When the product complex of the gas-phase silylation Cu(iPr-amd) + SiHCl3 → Cu(SiCl3) + HiPr-amd (singlet; HiPr-amd: N,N'-diisopropylacetamidine, iPr-amd: N,N'-diisopropylacetamidinate) is calculated with PBE0-D3(BJ)//ωB97X-D3(BJ) (remark: not checked against measurements), the relative enthalpy ΔH at 298 K (isolated reactants taken as zero) is -217.8 kJ/mol.

We ran PBEsol ΔSCF on HSE06 geometries on a Ge atom (bonded to 1 O at 1.82 Å and 2 Ge at 2.44 to 2.47 Å; 2.0 Å from the defect's centre; 0.8 Å into the Ge from the interface) at interstitial H (charge -1; 1.0 Å into the amorphous GeO2 from the interface) in a stack of GeO2 on Ge(001) (remark: atoms' shifts narrowly missed their lab check; one small model of the interface; includes a wider rearrangement of the stack; atoms move off their sites; the H stays a proton, with its electrons on the stack's own atoms) and found that its XPS binding-energy shift of Ge 2p from the same atom's defect-free value is -1.46 eV, its initial-state term of ΔEB(Ge 2p) relative to the same atom in the defect-free model is -1.15 eV and its Ge 2p chemical shift due to final-state effects, relative to the same atom in the defect-free system is -0.31 eV.

When F on O's site next to a vacancy of O in cubic Sc2O3 (Ia-3) (charge +1, atom: O with 4 Sc at 2.10 to 2.18 Å and 1 F at 2.71 Å, 2.6 Å from the defect) is calculated with HSE06 ΔSCF on r2SCAN geometries (remark: such values missed their lab check), the O 1s binding energy shift with respect to the pristine bulk is 0.35 eV.

When the point defect Sn_P in zinc-blende GaP (#216) (charge 0, spin 1/2, about C1 symmetry, nucleus: P with 4 Ga at 2.34 to 2.37 Å, 3.94 Å from the atom with the most spin) is calculated with PBEsol on HSE06 geometries (remark: the isotropic part lacks core polarization; in a test radical the isotropic part was over 25% off the all-electron value), the isotropic component of the phosphorus-31 hyperfine tensor is 25.9 MHz and the anisotropic part of the ³¹P hyperfine tensor, (A∥ − a_iso)/2 is 17.8 MHz.

When a Zn atom (bonded to 4 O; to 5 O without the defect; 3.52 Å from the defect) at two interstitial H from a split H2 (charge 0; as one H on metal and a hydroxyl; the metals nearest to either H are Zn at 1.7 Å, Zn at 1.7 Å, Zn at 2.3 Å, Ga at 2.4 Å and Ga at 2.6 Å) in InGaZnO4 in a low-density amorphous state at 5.53 g/cm³ is calculated with HSE06 on r2SCAN geometries (remark: such values missed their lab check; a learned potential made the glass), the C_Q(⁶⁷Zn) is -23.4 MHz.

We ran r2SCAN+rVV10 on the band of the bend of OH bonded to Mg and Si (mixed with the motion of the slab's own bonds; one mode per cell) at the reacting site after the step Mg-O-H* + Hf(NMe2)4 → Mg-O-Hf(NMe2)3* + HNMe2 (earlier: MgCp2 binds at O-H and loses Cp as CpH, then H2O replaces the grafted group's Cp with OH, releasing CpH) on α-cristobalite SiO2(101) with 4.9 single silanols per nm² (1.6 nm² cell) (remark: not checked against measurements; the product may have lower forms) and found that its surface-normal component of the infrared intensity per cell is 99 km/mol.

When a shorted capacitor of polar (Pca21) HfO2 (001) between Ti-ended TiN(111) electrodes (10 cation planes thick, rock-salt TiN strained to fit the film, abrupt single-domain model, polarization counted from cubic fluorite, planes counted from the interface that the polarization points away from) is calculated with r2SCAN+rVV10 (remark: not checked against measurements), the average cation charge from Bader analysis in cation layer 7 is 2.66 e, the average cation charge from Bader analysis in cation layer 8 is 2.65 e, the average cation charge from Bader analysis in cation layer 9 is 2.64 e and the average cation charge from Bader analysis in cation layer 10 is 1.89 e.

When the gas-phase reaction SiHCl3 + HBr → SiBrCl3 + H2 is calculated with transition-state theory with Eckart tunneling on PBE0-D3(BJ)//ωB97X-D3(BJ) (remark: the same calculation in ωB97M-V missed its lab check on rates), the log10(k∞/cm³ molecule⁻¹ s⁻¹) at 100 °C is -35.2, the log10(k∞/cm³ molecule⁻¹ s⁻¹) at 200 °C is -30.5, the log10(k∞/cm³ molecule⁻¹ s⁻¹) at 300 °C is -27.4 and the log10(k∞/cm³ molecule⁻¹ s⁻¹) at 400 °C is -25.2.

When substitutional Ti replacing Hf at the monoclinic HfO2 (110) twin boundary (charge 0, GB area of 1.15 nm² per solute atom) is calculated with DFT-HSE06 (remark: not checked against measurements; the cut leaves faces that lie above the crystal's plain ones), the free-surface minus interface segregation energy per solute atom (Rice-Wang, negative = embrittling), with the solute at its as-cleaved surface site is -0.34 eV.

When Sb_5 adsorbed on pristine β-Si3N4(0001) (lowest-energy flat-lying configuration) is calculated with r2SCAN+rVV10 (remark: the surface is metastable, as it has a lower form), the shortest Sb-Sb internuclear distance in the cluster is 3.01 Å, the nearest-neighbor distance to a surface N atom is 2.08 Å, the cluster net charge from Bader analysis is 2.21 e, the Σm_Hirshfeld over the cluster atoms (spin only) is 0.7 μ_B and the E_adh, frozen free-cluster reference (positive = bound) is 12.71 eV.

When an In atom (with a share of the trapped electrons; neighbours O at 2.09, 2.17, 2.18 and 2.25 Å; nearest metal In at 3.02 Å; 2.69 Å from the defect) at interstitial H (charge -1; as a hydroxyl; nearest metals Ga at 2.3 Å, In at 2.6 Å, In at 2.7 Å, Ga at 2.7 Å and Ga at 2.7 Å) in amorphous In-Ga-O with In:Ga = 1:1 is calculated with HSE06 on r2SCAN geometries (remark: such values missed their lab check, which had only other elements; a learned potential made the glass; metals trap two of the electrons, and in HSE06 such forms are almost never as stable as charge +1; includes a lasting rearrangement of the glass), the ¹¹⁵In quadrupolar coupling constant C_Q is -185 MHz and the electric field gradient asymmetry parameter is 0.19.

When the product complex of the gas-phase protolysis Sc(Me-amd)Cp2 + HCl → ScCp2Cl + HMe-amd (singlet; HMe-amd: N,N'-dimethylacetamidine, Me-amd: N,N'-dimethylacetamidinate) is calculated with PW6B95-D3(BJ)//ωB97X-D3(BJ) (remark: not checked against measurements), the relative enthalpy ΔH at 298 K (isolated reactants taken as zero) is -139.0 kJ/mol.

When Pt at the Σ13 (510)[001] symmetric tilt grain boundary in bcc Mo (one solute atom per 0.76 nm²) is calculated with DFT-PBEsol (remark: the same calculation in r2SCAN missed its lab check), the segregation energy at the most stable site, relative to a substitutional site in bulk Mo (negative = favorable segregation) is -0.99 eV.

When the Ca_Ga-Mn_Ga associate in alpha-GaN (charge -1, spin 2, about Cs symmetry, nucleus: Mn with 4 N at 1.87 to 2.04 Å, part of the defect and with the most spin) is calculated with DD-PBE0 on HSE06 geometries, the ∫(ρ↑ − ρ↓) dV over the atom's Voronoi cell is 3.732 electrons.

We ran PBEsol on r2SCAN geometries on an interstitial Ir in organosilicate glass (SiCOH) with CH2 making up a quarter of the inter-silicon bridges (ensemble mean over amorphous models, lowest-energy site in each) (remark: not checked against measurements; the glass is a bond-switching model) and found that its (0/+1) defect level above the top of the valence band is 2.08 eV and its (-1/0) defect level above the top of the valence band is 2.78 eV.

When a Ga atom (bonded to 5 O; 2.94 Å from the defect) at an O vacancy with one H 2.9 Å away (charge -1; as H on metal; the missing O was bonded to 3 Ga; the metals nearest to the vacant site are Ga at 1.3 Å, Ga at 1.6 Å, Ga at 2.6 Å, Ga at 3.5 Å and Ga at 3.5 Å) in glassy Ga2O3 is calculated with HSE06 on r2SCAN geometries (remark: such values missed their lab check; a learned potential made the glass; metals trap two of the electrons), the ⁷¹Ga QCC (C_Q) is -13.1 MHz.